{"compound": "triclinic NiCrO3", "space_group": "P-1, No. 2", "method": "r2SCAN+U", "volumetric mass density [g/cm3]": 5.50, "energy relative to competing phases [meV/atom]": 41}
{"compound": "orthorhombic Pd2MnIn", "space_group": "Pmma, No. 51", "method": "r²SCAN", "volumetric mass density [g/cm3]": 9.72, "cohesive energy per atom [eV atom⁻¹]": 3.95, "total density of states (TDOS) at E_F [per eV per atom]": 0.298}
{"compound": "monoclinic Mg2Ti3", "space_group": "C2/m, No. 12", "system": "nonmagnetic calculation", "method": "r²SCAN", "volumetric mass density [g/cm3]": 3.36, "cohesive energy per atom [eV atom⁻¹]": 3.45, "total density of states (TDOS) at E_F [per eV per atom]": 0.615}
{"compound": "CoAl2Si", "space_group": "P21/m", "method": "r²SCAN", "volumetric mass density [g/cm3]": 4.39, "energy relative to competing phases [meV/atom]": 21, "cohesive energy per atom [eV atom⁻¹]": 4.48, "total density of states (TDOS) at E_F [per eV per atom]": 0.26}
{"compound": "tetragonal MgCN2", "space_group": "I-42d, No. 122", "method": "r2SCAN+rVV10", "volumetric mass density [g/cm3]": 1.98, "cohesive energy per atom [eV atom⁻¹]": 5.46}
{"compound": "orthorhombic Co2NbSi", "space_group": "Cmc21, No. 36", "method": "r²SCAN", "volumetric mass density [g/cm3]": 7.89, "energy relative to competing phases [meV/atom]": 136, "cohesive energy per atom [eV atom⁻¹]": 5.52, "total density of states (TDOS) at E_F [per eV per atom]": 0.52}
{"compound": "triclinic Ba2MoSnAs4", "space_group": "P-1, No. 2", "method": "r²SCAN", "volumetric mass density [g/cm3]": 5.33, "cohesive energy per atom [eV atom⁻¹]": 3.77, "total density of states (TDOS) at E_F [per eV per atom]": 0.236}
{"compound": "orthorhombic Cs4(CN)Br3", "space_group": "Aem2, No. 39", "method": "r²SCAN", "volumetric mass density [g/cm3]": 4.13, "energy relative to competing phases [meV/atom]": 35, "cohesive energy per atom [eV atom⁻¹]": 3.60}
{"compound": "tetragonal Li2Ru2Ge2B", "space_group": "I4/mmm, No. 139", "method": "r²SCAN", "volumetric mass density [g/cm3]": 5.77, "energy relative to competing phases [meV/atom]": 188, "cohesive energy per atom [eV atom⁻¹]": 4.40, "total density of states (TDOS) at E_F [per eV per atom]": 0.34}
{"compound": "monoclinic ZrB3", "space_group": "C2/m, No. 12", "method": "r²SCAN", "volumetric mass density [g/cm3]": 5.46, "cohesive energy per atom [eV atom⁻¹]": 6.75, "total density of states (TDOS) at E_F [per eV per atom]": 0.119}
{"compound": "monoclinic YHf3N5", "space_group": "Cm, No. 8", "method": "r²SCAN", "volumetric mass density [g/cm3]": 9.51, "energy relative to competing phases [meV/atom]": 37, "cohesive energy per atom [eV atom⁻¹]": 7.12}
{"compound": "hexagonal Cu5V2O9", "space_group": "P-6m2, No. 187", "method": "r2SCAN+U", "volumetric mass density [g/cm3]": 3.21, "energy relative to competing phases [meV/atom]": 135}
{"compound": "hexagonal AlMo4N5", "space_group": "P63/mmc, No. 194", "method": "r²SCAN", "volumetric mass density [g/cm3]": 8.22, "energy relative to competing phases [meV/atom]": 195, "cohesive energy per atom [eV atom⁻¹]": 5.57, "total density of states (TDOS) at E_F [per eV per atom]": 0.42}
{"compound": "orthorhombic CaPdO2", "space_group": "Cmcm, No. 63", "method": "r²SCAN", "volumetric mass density [g/cm3]": 5.17, "cohesive energy per atom [eV atom⁻¹]": 4.85}
{"compound": "Fe3TiO5F3", "space_group": "Pm", "method": "r2SCAN+U", "volumetric mass density [g/cm3]": 4.51, "energy relative to competing phases [meV/atom]": 16}
{"compound": "monoclinic Ba3Ni3As4", "space_group": "P2/m, No. 10", "method": "r²SCAN", "volumetric mass density [g/cm3]": 6.12, "energy relative to competing phases [meV/atom]": 122, "cohesive energy per atom [eV atom⁻¹]": 3.94, "total density of states (TDOS) at E_F [per eV per atom]": 0.49}
{"compound": "orthorhombic Ta4B3", "space_group": "Cmcm, No. 63", "system": "nonmagnetic calculation", "method": "r²SCAN", "volumetric mass density [g/cm3]": 14.63, "cohesive energy per atom [eV atom⁻¹]": 7.96, "total density of states (TDOS) at E_F [per eV per atom]": 0.211}
{"compound": "Ag3PdGaO4", "space_group": "P21/m", "system": "no spin", "method": "r²SCAN", "volumetric mass density [g/cm3]": 7.98, "cohesive energy per atom [eV atom⁻¹]": 3.79, "total density of states (TDOS) at E_F [per eV per atom]": 0.055}
{"compound": "triclinic InAlNbSe5", "space_group": "P-1, No. 2", "method": "r2SCAN+rVV10", "volumetric mass density [g/cm3]": 5.14, "energy relative to competing phases [meV/atom]": 20, "cohesive energy per atom [eV atom⁻¹]": 4.22, "total density of states (TDOS) at E_F [per eV per atom]": 0.11}
{"compound": "triclinic Be3Sb2P4", "space_group": "P-1, No. 2", "method": "r2SCAN+rVV10", "volumetric mass density [g/cm3]": 3.76, "energy relative to competing phases [meV/atom]": 59, "total density of states (TDOS) at E_F [per eV per atom]": 0.03}
{"compound": "monoclinic Mg3WP4", "space_group": "C2/c, No. 15", "method": "r2SCAN+rVV10", "volumetric mass density [g/cm3]": 4.52, "energy relative to competing phases [meV/atom]": 298, "cohesive energy per atom [eV atom⁻¹]": 3.87, "total density of states (TDOS) at E_F [per eV per atom]": 0.11}
{"compound": "B2SeS2", "space_group": "P-4m2", "method": "r2SCAN+rVV10", "volumetric mass density [g/cm3]": 3.15, "energy relative to competing phases [meV/atom]": 229, "cohesive energy per atom [eV atom⁻¹]": 4.45}
{"compound": "rhombohedral NiPd4", "space_group": "R-3m, No. 166", "method": "r²SCAN", "volumetric mass density [g/cm3]": 11.28, "energy relative to competing phases [meV/atom]": 7, "cohesive energy per atom [eV atom⁻¹]": 4.22, "total density of states (TDOS) at E_F [per eV per atom]": 0.79}
{"compound": "triclinic Ta2CO7", "space_group": "P-1, No. 2", "method": "r2SCAN+rVV10", "volumetric mass density [g/cm3]": 6.61, "energy relative to competing phases [meV/atom]": 33, "cohesive energy per atom [eV atom⁻¹]": 7.01}